Computed values

When an O atom (bonded to 2 In and 1 Ga; 3.30 Å from the defect) at an O vacancy holding one H (charge +1; as H on metal; the missing O was bonded to 1 Ga and 2 Zn; nearest metals Ga at 1.8 Å, Zn at 2.0 Å, Zn at 2.3 Å, Zn at 2.9 Å and Zn at 3.2 Å) in amorphous oxide with a metal composition of In:Ga:Zn = 5:1:3 is calculated with DFT-r2SCAN (remark: not checked against measurements; a learned potential made the glass; without the cell's charged background, about 0.2 eV higher per unit of positive charge; with the core hole its sign may differ), the initial-state O 1s core-level shift (CLS) from the mean O binding energy in the defect-free film is 0.23 eV and the initial-state ΔBE(O 1s) vs. the same atom without the defect is 0.09 eV. We ran DFT-r2SCAN on an O atom (bonded to 2 In, 1 Ga and 1 Zn; 3.52 Å from the defect) at an O vacancy (charge 0; the missing O was bonded to 1 In, 1 Ga and 1 Zn; nearest metals In at 1.4 Å, Zn at 1.9 Å, Zn at 2.7 Å, Ga at 3.1 Å and In at 3.4 Å) in amorphous In-Ga-Zn oxide (In:Ga:Zn = 4:2:3) (remark: not checked against measurements; a learned potential made the glass; with the core hole its sign may differ) and found that its initial-state O 1s core-level shift (CLS) from the mean O binding energy in the defect-free film is 0.15 eV and its initial-state ΔBE(O 1s) vs. the same atom without the defect is 0.01 eV. We ran DFT-r2SCAN on an O atom (bonded to 1 In, 1 Ga and 2 Zn; 3.14 Å from the defect) at interstitial H (charge -1; as H on metal; nearest metals Zn at 1.7 Å, Ga at 1.9 Å, Zn at 2.6 Å, Ga at 2.9 Å and In at 3.0 Å) in amorphous oxide with a metal composition of In:Ga:Zn = 1:2:1 (remark: not checked against measurements; a learned potential made the glass; usually not the lowest form at this charge; includes a lasting rearrangement of the glass; without the cell's charged background, about 0.2 eV higher per unit of positive charge; with the core hole its sign may differ) and found that its initial-state O 1s core-level shift (CLS) from the mean O binding energy in the defect-free film is -0.69 eV and its initial-state ΔBE(O 1s) vs. the same atom without the defect is 0.18 eV. When an O atom (bonded to 2 Ga and 1 Zn; 2.82 Å from the defect) at an O vacancy holding one H (charge -1; as H on metal; the missing O was bonded to 1 Ga and 3 Zn; nearest metals Ga at 1.7 Å, Zn at 2.0 Å, Zn at 2.7 Å, Zn at 3.1 Å and Zn at 3.2 Å) in amorphous In-Ga-Zn oxide (In:Ga:Zn = 1:3:6) is calculated with DFT-r2SCAN (remark: not checked against measurements; a learned potential made the glass; it may ionize in a larger cell; metals trap two of the electrons, and in HSE06 such forms are almost never as stable as charge +1; without the cell's charged background, about 0.2 eV higher per unit of positive charge; with the core hole its sign may differ), the initial-state O 1s core-level shift (CLS) from the mean O binding energy in the defect-free film is 0.41 eV and the initial-state ΔBE(O 1s) vs. the same atom without the defect is 0.12 eV. We ran DFT-r2SCAN on an O atom (bonded to 2 Ga and 1 Zn; 3.91 Å from the defect) at an O vacancy (charge 0; the missing O was bonded to 1 In and 2 Ga; nearest metals Ga at 1.3 Å, Ga at 1.6 Å, In at 2.2 Å, In at 3.4 Å and Ga at 3.4 Å) in amorphous oxide with a metal composition of In:Ga:Zn = 1:4:1 (remark: not checked against measurements; a learned potential made the glass; with the core hole its sign may differ) and found that its initial-state O 1s core-level shift (CLS) from the mean O binding energy in the defect-free film is 0.18 eV and its initial-state ΔBE(O 1s) vs. the same atom without the defect is 0.01 eV. We ran DFT-r2SCAN on an O atom (bonded to 1 In and 2 Ga; 2.84 Å from the defect) at an O vacancy holding one H (charge -1; as H on metal; the missing O was bonded to 1 In, 1 Ga and 1 Zn; nearest metals In at 1.7 Å, Ga at 1.8 Å, Zn at 2.1 Å, Zn at 2.8 Å and Ga at 3.1 Å) in melt-quenched amorphous InGaZnO$_4$ (quench rate 3 K/ps) (remark: not checked against measurements; a learned potential made the glass; metals trap two of the electrons, and in HSE06 such forms are almost never as stable as charge +1; without the cell's charged background, about 0.2 eV higher per unit of positive charge; with the core hole its sign may differ) and found that its initial-state O 1s core-level shift (CLS) from the mean O binding energy in the defect-free film is 0.11 eV and its initial-state ΔBE(O 1s) vs. the same atom without the defect is -0.15 eV. When an O atom (bonded to 2 In and 2 Zn; 2.99 Å from the defect) at an O vacancy (charge +2; the missing O was bonded to 3 In and 1 Zn; nearest metals Zn at 2.1 Å, In at 2.2 Å, In at 2.5 Å, In at 2.7 Å and Zn at 3.4 Å) in amorphous indium zinc oxide with an atomic In:Zn ratio of 1:1 is calculated with DFT-r2SCAN (remark: not checked against measurements; a learned potential made the glass; without the cell's charged background, about 0.2 eV higher per unit of positive charge; with the core hole its sign may differ), the initial-state O 1s core-level shift (CLS) from the mean O binding energy in the defect-free film is 0.14 eV and the initial-state ΔBE(O 1s) vs. the same atom without the defect is 0.27 eV. We ran DFT-r2SCAN on an O atom (bonded to 1 Ga and 2 Zn; 3.01 Å from the defect) at interstitial H (charge +1; as a hydroxyl; nearest metals Zn at 2.6 Å, Zn at 2.7 Å, Zn at 2.8 Å, Zn at 3.0 Å and Zn at 3.0 Å) in amorphous Ga-Zn oxide (Ga:Zn = 1:5) (remark: not checked against measurements; a learned potential made the glass; includes a lasting rearrangement of the glass; without the cell's charged background, about 0.2 eV higher per unit of positive charge; with the core hole its sign may differ) and found that its initial-state O 1s core-level shift (CLS) from the mean O binding energy in the defect-free film is -0.37 eV and its initial-state ΔBE(O 1s) vs. the same atom without the defect is 0.07 eV. We ran DFT-r2SCAN on an O atom (bonded to 4 In; 2.60 Å from the defect) at interstitial H (charge -1; as H on metal; nearest metals In at 1.9 Å, In at 2.0 Å, In at 2.8 Å, In at 2.8 Å and In at 3.3 Å) in amorphous form of In$_2$O$_3$ (remark: not checked against measurements; a learned potential made the glass; usually not the lowest form at this charge; without the cell's charged background, about 0.2 eV higher per unit of positive charge; with the core hole its sign may differ) and found that its initial-state O 1s core-level shift (CLS) from the mean O binding energy in the defect-free film is -0.13 eV and its initial-state ΔBE(O 1s) vs. the same atom without the defect is -0.14 eV. When an O atom (bonded to 1 In, 1 Ga and 2 Zn; 2.85 Å from the defect) at interstitial H (charge +1; as a hydroxyl; nearest metals Ga at 2.4 Å, Zn at 2.7 Å, Zn at 2.8 Å, Zn at 2.9 Å and Ga at 3.0 Å) in amorphous oxide with a metal composition of In:Ga:Zn = 3:1:1 is calculated with DFT-r2SCAN (remark: not checked against measurements; a learned potential made the glass; without the cell's charged background, about 0.2 eV higher per unit of positive charge; with the core hole its sign may differ), the initial-state O 1s core-level shift (CLS) from the mean O binding energy in the defect-free film is 0.66 eV and the initial-state ΔBE(O 1s) vs. the same atom without the defect is -0.16 eV. We ran DFT-r2SCAN on an O atom (bonded to 3 In; 3.39 Å from the defect) at an O vacancy holding one H (charge -1; as H on metal; the missing O was bonded to 4 In; nearest metals In at 1.9 Å, In at 2.0 Å, In at 2.3 Å, In at 2.3 Å and Ga at 3.5 Å) in amorphous oxide with a metal composition of In:Ga:Zn = 3:1:2 (remark: not checked against measurements; a learned potential made the glass; metals trap two of the electrons, and in HSE06 such forms are almost never as stable as charge +1; without the cell's charged background, about 0.2 eV higher per unit of positive charge; with the core hole its sign may differ) and found that its initial-state O 1s core-level shift (CLS) from the mean O binding energy in the defect-free film is -0.14 eV and its initial-state ΔBE(O 1s) vs. the same atom without the defect is -0.07 eV. We ran DFT-r2SCAN on an O atom (bonded to 2 In and 1 Ga; 2.90 Å from the defect) at interstitial H (charge -1; as a hydroxyl; nearest metals Ga at 2.4 Å, In at 2.7 Å, In at 2.8 Å, Ga at 3.1 Å and Zn at 3.4 Å) in amorphous In-Ga-Zn oxide (In:Ga:Zn = 1:3:2) (remark: not checked against measurements; a learned potential made the glass; metals trap two of the electrons, and in HSE06 such forms are almost never as stable as charge +1; without the cell's charged background, about 0.2 eV higher per unit of positive charge; with the core hole its sign may differ) and found that its initial-state O 1s core-level shift (CLS) from the mean O binding energy in the defect-free film is -0.32 eV and its initial-state ΔBE(O 1s) vs. the same atom without the defect is 0.04 eV. When an O atom (bonded to 1 Ga and 3 Zn; 3.99 Å from the defect) at interstitial H (charge -1; as H on metal; nearest metals Zn at 1.6 Å, Zn at 1.7 Å, Zn at 2.9 Å, Ga at 3.0 Å and Zn at 3.2 Å) in amorphous gallium zinc oxide with an atomic Ga:Zn ratio of 1:2 is calculated with DFT-r2SCAN (remark: not checked against measurements; a learned potential made the glass; usually not the lowest form at this charge; without the cell's charged background, about 0.2 eV higher per unit of positive charge; with the core hole its sign may differ), the initial-state O 1s core-level shift (CLS) from the mean O binding energy in the defect-free film is -0.15 eV and the initial-state ΔBE(O 1s) vs. the same atom without the defect is -0.08 eV. We ran DFT-r2SCAN on an O atom (bonded to 2 In and 2 Zn; to 2 In, 1 Ga and 1 Zn without the defect; 3.09 Å from the defect) at interstitial H (charge -1; as H on metal; nearest metals In at 1.8 Å, In at 2.5 Å, In at 2.9 Å, Zn at 3.3 Å and Zn at 3.5 Å) in amorphous oxide with a metal composition of In:Ga:Zn = 4:1:1 (remark: not checked against measurements; a learned potential made the glass; usually not the lowest form at this charge; includes a lasting rearrangement of the glass; without the cell's charged background, about 0.2 eV higher per unit of positive charge; with the core hole its sign may differ) and found that its initial-state O 1s core-level shift (CLS) from the mean O binding energy in the defect-free film is -0.45 eV and its initial-state ΔBE(O 1s) vs. the same atom without the defect is -0.39 eV. We ran DFT-r2SCAN on an O atom (bonded to 2 In and 1 Ga; to 2 In, 1 Ga and 1 Zn without the defect; 2.26 Å from the defect) at an O vacancy holding two H (charge +2; as one H on metal and a hydroxyl; the missing O was bonded to 2 In, 1 Ga and 1 Zn; nearest metals Zn at 1.9 Å, In at 2.2 Å, Ga at 2.4 Å, In at 2.6 Å and Zn at 3.2 Å) in amorphous oxide with a metal composition of In:Ga:Zn = 2:1:2 (remark: not checked against measurements; a learned potential made the glass; without the cell's charged background, about 0.2 eV higher per unit of positive charge; with the core hole its sign may differ) and found that its initial-state O 1s core-level shift (CLS) from the mean O binding energy in the defect-free film is 0.11 eV and its initial-state ΔBE(O 1s) vs. the same atom without the defect is 0.43 eV. We ran DFT-r2SCAN on an O atom (bonded to 1 Ga and 3 Zn; 3.21 Å from the defect) at interstitial H (charge -1; as H on metal; nearest metals Zn at 1.5 Å, In at 2.0 Å, In at 3.3 Å, Zn at 3.6 Å and In at 3.7 Å) in amorphous In-Ga-Zn oxide (In:Ga:Zn = 1:1:2) (remark: not checked against measurements; a learned potential made the glass; usually not the lowest form at this charge; includes a lasting rearrangement of the glass; without the cell's charged background, about 0.2 eV higher per unit of positive charge; with the core hole its sign may differ) and found that its initial-state O 1s core-level shift (CLS) from the mean O binding energy in the defect-free film is -0.13 eV and its initial-state ΔBE(O 1s) vs. the same atom without the defect is -0.05 eV. When an O atom (bonded to 2 In and 2 Zn; 3.27 Å from the defect) at interstitial H (charge -1; as H on metal; nearest metals Zn at 1.7 Å, Zn at 1.7 Å, Zn at 2.9 Å, In at 2.9 Å and Zn at 3.1 Å) in amorphous indium zinc oxide with an atomic In:Zn ratio of 1:3 is calculated with DFT-r2SCAN (remark: not checked against measurements; a learned potential made the glass; usually not the lowest form at this charge; without the cell's charged background, about 0.2 eV higher per unit of positive charge; with the core hole its sign may differ), the initial-state O 1s core-level shift (CLS) from the mean O binding energy in the defect-free film is 0.29 eV and the initial-state ΔBE(O 1s) vs. the same atom without the defect is 0.16 eV. We ran DFT-r2SCAN on an O atom (bonded to 1 In and 2 Ga; 2.72 Å from the defect) at an O vacancy holding one H (charge -1; as H on metal; the missing O was bonded to 4 In; nearest metals In at 2.0 Å, In at 2.1 Å, In at 2.2 Å, In at 2.8 Å and Ga at 3.3 Å) in amorphous indium gallium oxide with an atomic In:Ga ratio of 1:2 (remark: not checked against measurements; a learned potential made the glass; metals trap two of the electrons, and in HSE06 such forms are almost never as stable as charge +1; without the cell's charged background, about 0.2 eV higher per unit of positive charge; with the core hole its sign may differ) and found that its initial-state O 1s core-level shift (CLS) from the mean O binding energy in the defect-free film is -0.23 eV and its initial-state ΔBE(O 1s) vs. the same atom without the defect is -0.38 eV. When an O atom (neighbours Zn at 1.89 Å (which has 4 O), Zn at 1.91 Å (4 O), Zn at 2.07 Å (3 O), In at 2.21 Å (7 O); 2.88 Å from the defect) at an O vacancy (charge 0; the missing O was bonded to 1 In and 3 Zn; nearest metals In at 1.5 Å, Zn at 1.5 Å, Zn at 2.4 Å, Zn at 2.9 Å and In at 3.5 Å) in amorphous oxide with a metal composition of In:Ga:Zn = 5:1:6 is calculated with DFT-r2SCAN (remark: not checked against measurements; a learned potential made the glass; it may ionize in a larger cell; with the core hole its sign may differ), the initial-state O 1s core-level shift (CLS) from the mean O binding energy in the defect-free film is 0.04 eV and the initial-state ΔBE(O 1s) vs. the same atom without the defect is 0.71 eV. When an O atom (neighbours Ga at 1.82 Å (which has 4 O), Ga at 1.88 Å (4 O), Ga at 2.04 Å (4 O); 2.3 Å from the defect) at an O vacancy (charge 0; the missing O was bonded to 3 Ga; nearest metals Ga at 1.5 Å, Ga at 1.6 Å, Ga at 2.2 Å, Ga at 3.5 Å and Ga at 3.9 Å) in amorphous indium gallium oxide with an atomic In:Ga ratio of 1:5 is calculated with DFT-r2SCAN (remark: not checked against measurements; a learned potential made the glass; with the core hole its sign may differ), the initial-state O 1s core-level shift (CLS) from the mean O binding energy in the defect-free film is 0.12 eV and the initial-state ΔBE(O 1s) vs. the same atom without the defect is 0.53 eV. We ran DFT-r2SCAN on an O atom (bonded to 3 In and 1 Ga; 3.47 Å from the defect) at an O vacancy holding two H (charge +2; as one H on metal and a hydroxyl; the missing O was bonded to 1 In and 2 Ga; nearest metals In at 1.8 Å, Ga at 1.8 Å, Ga at 2.7 Å, Ga at 2.9 Å and Ga at 3.5 Å) in amorphous In-Ga oxide (In:Ga = 3:1) (remark: not checked against measurements; a learned potential made the glass; without the cell's charged background, about 0.2 eV higher per unit of positive charge; with the core hole its sign may differ) and found that its initial-state O 1s core-level shift (CLS) from the mean O binding energy in the defect-free film is 0.45 eV and its initial-state ΔBE(O 1s) vs. the same atom without the defect is 0.14 eV. We ran DFT-r2SCAN on an O atom (bonded to 1 In, 1 Ga and 2 Zn; 3.92 Å from the defect) at interstitial H (charge +1; as a hydroxyl; nearest metals Ga at 2.3 Å, Zn at 2.6 Å, Ga at 2.9 Å, In at 3.1 Å and Ga at 3.2 Å) in amorphous oxide with a metal composition of In:Ga:Zn = 2:2:1 (remark: not checked against measurements; a learned potential made the glass; includes a lasting rearrangement of the glass; without the cell's charged background, about 0.2 eV higher per unit of positive charge; with the core hole its sign may differ) and found that its initial-state O 1s core-level shift (CLS) from the mean O binding energy in the defect-free film is 0.10 eV and its initial-state ΔBE(O 1s) vs. the same atom without the defect is 0.00 eV. We ran DFT-r2SCAN on an O atom (bonded to 1 In and 2 Ga; to 2 In and 2 Ga without the defect; 2.98 Å from the defect) at interstitial H (charge -1; as H on metal; nearest metals Ga at 1.5 Å, Ga at 2.6 Å, Ga at 2.9 Å, In at 2.9 Å and In at 3.3 Å) in amorphous indium gallium oxide with an atomic In:Ga ratio of 2:1 (remark: not checked against measurements; a learned potential made the glass; usually not the lowest form at this charge; includes a lasting rearrangement of the glass; without the cell's charged background, about 0.2 eV higher per unit of positive charge; with the core hole its sign may differ) and found that its initial-state O 1s core-level shift (CLS) from the mean O binding energy in the defect-free film is -0.17 eV and its initial-state ΔBE(O 1s) vs. the same atom without the defect is -0.20 eV. We ran DFT-r2SCAN on an O atom (bonded to 3 In and 1 Zn; 3.78 Å from the defect) at interstitial H (charge +1; as a hydroxyl; nearest metals Ga at 2.4 Å, In at 2.5 Å, Zn at 2.6 Å, In at 2.6 Å and Zn at 3.0 Å) in amorphous oxide with a metal composition of In:Ga:Zn = 2:1:1 (remark: not checked against measurements; a learned potential made the glass; without the cell's charged background, about 0.2 eV higher per unit of positive charge; with the core hole its sign may differ) and found that its initial-state O 1s core-level shift (CLS) from the mean O binding energy in the defect-free film is 0.00 eV and its initial-state ΔBE(O 1s) vs. the same atom without the defect is -0.24 eV. When an O atom (of a hydroxyl; neighbours Ga at 1.86 Å (which has 4 O), Zn at 2.15 Å (4 O); H at 0.972 Å; 0.97 Å from the defect) at interstitial H (charge -1; as a hydroxyl; nearest metals Ga at 2.3 Å, Zn at 2.8 Å, Ga at 3.0 Å, Ga at 3.1 Å and Ga at 3.1 Å) in amorphous gallium zinc oxide with an atomic Ga:Zn ratio of 5:1 is calculated with DFT-r2SCAN (remark: not checked against measurements; a learned potential made the glass; metals trap two of the electrons, and in HSE06 such forms are almost never as stable as charge +1; without the cell's charged background, about 0.2 eV higher per unit of positive charge; with the core hole its sign may differ), the initial-state O 1s core-level shift (CLS) from the mean O binding energy in the defect-free film is 0.14 eV and the initial-state ΔBE(O 1s) vs. the same atom without the defect is -0.25 eV. We ran DFT-r2SCAN on an O atom (bonded to 1 In and 2 Ga; 2.77 Å from the defect) at interstitial H (charge -1; as a hydroxyl; nearest metals Ga at 2.3 Å, Ga at 2.4 Å, Ga at 2.5 Å, In at 2.5 Å and In at 2.8 Å) in amorphous In-Ga-Zn oxide (In:Ga:Zn = 2:3:1) (remark: not checked against measurements; a learned potential made the glass; it may ionize in a larger cell; metals trap two of the electrons, and in HSE06 such forms are almost never as stable as charge +1; without the cell's charged background, about 0.2 eV higher per unit of positive charge; with the core hole its sign may differ) and found that its initial-state O 1s core-level shift (CLS) from the mean O binding energy in the defect-free film is -0.71 eV and its initial-state ΔBE(O 1s) vs. the same atom without the defect is 0.02 eV.